First-principles data

Crystal  Symmetry  Method  Remark  Mixing energy relative to Zr2N2Te and Zr2N2S in the P-3m1 structure [meV atom⁻¹]
Zr6N6Te2S  P-31m  mBEEF  doubtful: it includes the strain energy of another functional's geometry  39.07